First-principles data

[HSE12] (10-10) Ba1 Cu2 Mg1 surface (No. 194), 7.8 Å thin film (remark: doubtful: it includes the strain energy of another functional's geometry): E_surf = 0.8 J m-2
[r2SCAN meta-GGA] ordered Zr0.5Ti0.5NbMn4 (No. 156) (remark: doubtful: the cells may be in different spin or electronic states, so their differences needn't come from the stated change): formation energy from the elements = 0.1 eV/atom
[HISS] F2 O4 Pb2 S1 (No. 15), Se incorporated on the F sublattice (Se_F), 1 out of 8 (remark: doubtful: the cell isn't fully relaxed): computed widest band gap in the vicinity of the Fermi level = 2.777 eV, computed E_gap (HOMO-LUMO) = 2.016 eV, total magnetic moment per cell = 1 μB, maximum local spin moment = 0.688 μB
[PET-OMAD-S (machine-learned potential)] Pd2 Sc1 Y1 (No. 71): v_L (polycrystal) = 4.223 km/s, transverse sound velocity v_t of the polycrystalline aggregate = 1.840 km/s, θ_D^el = 231.3 K
[PET-OMAD-S (machine-learned potential)] Ga4Al4AsPSb6 (Cm): bulk modulus B_0 = 53 GPa
[HISS] ordered MoS1.25Se0.5Te0.25, neutral vacancy on the Mo sublattice (V_Mo) (next to 5 S and 1 Te) in a sheet, periodic cell with 36 atoms (remark: doubtful): computed widest band gap in the vicinity of the Fermi level = 0.776 eV, computed E_gap (HOMO-LUMO) = 0.776 eV, total magnetic moment per cell = 0.000 μB
[PET-OMat-S (machine-learned potential)] Li4BaBi2 (R-3m) (remark: without LO-TO splitting): top zone-centre optical mode = 339 cm^-1
[PBEsol+SOC] Li3SmBi2 (P-3m1), (10-10) surface, 4.1 Å film: work function Φ = 3.2 eV
[DFT (PBEsol)] Cu1 Ni2 Pd2 (No. 63): Pd4Cu–Ni4Cu mixing energy (I4/mmm endmembers as reference) = 38.18 meV/atom, polycrystalline Poisson's ratio ν (Hill average) = 0.349, v_L (polycrystal) = 5.236 km/s, transverse sound velocity v_t of the polycrystalline aggregate = 2.523 km/s, θ_D^el = 365.2 K
[optB88-vdW] (010) As2 Sc3 Se1 surface (No. 71), 10.8 Å thin film: DOS within ~0.2 eV of E_F = 0.301 states/eV per atom
[DFT (PBEsol)] BaScIrO6 (P312), (11-20) surface, 5.3 Å film: total magnetic moment per atom = 0.0 μB/atom
[DFT (PBEsol)] ZnIn2Se3S (Cm): formation energy from the elements = -0.6 eV/atom
[DFT (PBEsol)] CoPd, (0001) film, about 8 Å thick ({111} on the underlying cubic axes), with Ru for the outermost Pd: total magnetic moment per atom = 1.0 μB/atom
[SOGGA] TaNbW4 (P-3m1): DOS within ~0.2 eV of E_F = 0.439 states/eV per atom
[DFT (PBEsol)] FeAl2 (Fd-3m), neutral Al-on-Fe antisite, 24-atom cell, Al-rich: E_f = 0.2 eV
[DFT (PBEsol)] LaIrSn3 (I4mm), (100) surface, 7.1 Å film: work function Φ = 4.2 eV
[SOGGA] Sr4TiCoO8 (Cmmm): computed energy gap = 0.0 eV
[optPBE-vdW] Ge1 V6 W1 (No. 200), neutral Ge-on-vanadium antisite defect (Ge_V), 32-site supercell, all Δμ = 0 relative to the elemental phases (remark: doubtful: it includes the strain energy of another functional's geometry): E_f = 0.7 eV
[DFT (PBEsol)] La1 Pt1 Si1 (No. 43): volume = 22 Å3/atom
[PET-OMAD-S (machine-learned potential)] Ti2HfMoC4 (C2/m): volume = 10 Å3/atom
[DFT-LDA] stishovite (silicon(IV) oxide), (101) surface plane, 9.0 Å thin film: E_surf = 2.5 J m-2; vs measured: SiO2 (phase not stated): mean surface energy = 0.287 J/m² (surface free energy in vacuo)
[r2SCAN+D4] (010) Cl2 H3 Rb5 surface (No. 12), 6.5 Å thin film (remark: doubtful: the cells may differ in a second way, such as a distortion that only some of them made, so their differences needn't come from the stated change): valence band maximum below the vacuum level = 3.6 eV
[DFT-LDA] VNi3 (Pmmn), (100) surface, 8.1 Å film: work function Φ = 5.3 eV
[HSE06 hybrid DFT] (010) Ca1 In2 Ni2 surface (No. 12), 9.9 Å thin film (remark: doubtful): DOS within ~0.2 eV of E_F = 0.476 states/eV per atom